First-principles data

Calculations on an O self-interstitial in As2 O9 Zn4 [P2$_1$/c, No. 14] with r2SCAN with HSE06 band edges yield a zero-phonon line for electron capture in charge state -1 of 1.43 eV, a relaxation energy E$_{rel}$ (electron capture, initial charge -1) of 1.12 eV, an average phonon energy ⟨ħω⟩ for electron trapping at a defect of charge -1 of 59 meV, a Huang–Rhys factor (lower bound) for electron capture in the -1 charge state of 19.1 and a classical electron capture barrier ΔE$_b$ (initial charge -1) of 0.02 eV.
With r2SCAN with HSE06 band edges, we obtain for Pd on the Cu site in roterbärite (BiCuPdSe$_3$) a zero-phonon line for electron capture in charge state +1 of 0.56 eV, a relaxation energy E$_{rel}$ (electron capture, initial charge +1) of 0.09 eV, a PL peak position for radiative electron capture by the +1 charge state of 0.47 eV and an emission bandwidth at 300 K for electron capture by a center of charge +1 of 0.16 eV.